[r2SCAN meta-GGA] U6Ni3Cu3Sb8 (C2, #5): ΔEf = -0.57 eV per atom
[r2SCAN+U+rVV10] VMo7Br16Cl8 (Cm): ΔEf = -1.01 eV per atom
[r2SCAN meta-GGA] Mg2In2Te5 (C2, #5): ΔEf = -0.71 eV per atom
[r2SCAN meta-GGA] Lu7Fe2Te2 (Imm2, #44), no spin: ΔEf = -0.41 eV per atom
[DFT-LDA] ZnTi4N3 (P6_3/mmc, #194): ΔEf = -1.71 eV per atom
[r2SCAN+rVV10] NaGeSbO5 (C2/c): ΔEf = -1.87 eV per atom
[r2SCAN meta-GGA] LiSrGaN2 (P2_1/c, #14): ΔEf = -0.74 eV per atom
[r2SCAN meta-GGA] delafossite AuAlO2 (R-3m, #166): ΔEf = -2.09 eV per atom
[r2SCAN meta-GGA] Mo3Be2B2 (Immm): ΔEf = -0.42 eV per atom
[r2SCAN+rVV10] Tl2PbCr2O8 (R-3m, #166): ΔEf = -1.69 eV per atom
[r2SCAN meta-GGA] Ti2CAs (P6_3/mmc, #194): ΔEf = -1.01 eV per atom
[r2SCANh] Y7ZrNb8O32 (P1, #1): ΔEf = -3.44 eV per atom
[r2SCAN+rVV10] CuAlP2S6 (C2, #5): ΔEf = -0.53 eV per atom
[r2SCAN meta-GGA] Ca3Cd (Pm-3m, #221): ΔEf = -0.12 eV per atom
[r2SCAN meta-GGA] Ta2ZnC (P6_3/mmc, #194): ΔEf = -0.45 eV per atom
[r2SCAN meta-GGA] NiBeP (Pnma, #62), no spin: ΔEf = -0.29 eV per atom
[r2SCAN meta-GGA] Hf5C4N (Immm, #71): ΔEf = -1.30 eV per atom
[r2SCAN meta-GGA] Zr6Ni16Ge7 (Fm-3m): ΔEf = -0.60 eV per atom
[r2SCAN meta-GGA] Sr4Nb3O10 (I4/mmm, #139): ΔEf = -3.08 eV per atom
[r2SCAN meta-GGA] Nb2Mo (I4/mmm, #139), no spin: ΔEf = -0.10 eV per atom
[r2SCAN+rVV10] SrSn2P2 (R-3m, #166): ΔEf = -0.62 eV per atom
[r2SCAN meta-GGA] Ba5PbTa36O96 (C2, #5): ΔEf = -3.13 eV per atom
[r2SCAN+rVV10] Hf2RuOs (Fm-3m): ΔEf = -0.82 eV per atom
[r2SCAN meta-GGA] Sc2AgZn16 (R3m, #160): ΔEf = -0.21 eV per atom
[r2SCAN+rVV10] AgInS2 (P-4m2, #115): ΔEf = -0.55 eV per atom
[r2SCAN meta-GGA] La3CuSiSe7 (P6_3, #173): ΔEf = -1.70 eV per atom
[r2SCAN meta-GGA] Al17Ge6O36(AsO4) (Pm, #6), no spin: ΔEf = -2.76 eV per atom
[r2SCAN+U] CuNiMnO4 (Imma, #74): ΔEf = -1.36 eV per atom
[r2SCAN+U] Y2Mo3O12 (C2/c): ΔEf = -2.63 eV per atom
[r2SCAN+rVV10] ErHg2Sn (P4/mmm, #123): ΔEf = -0.47 eV per atom
[HSE06 hybrid DFT] CaTa2O6 (Pmma, #51): ΔEf = -3.06 eV per atom
[r2SCAN meta-GGA] La3Ni3Al (Cmcm, #63): ΔEf = -0.36 eV per atom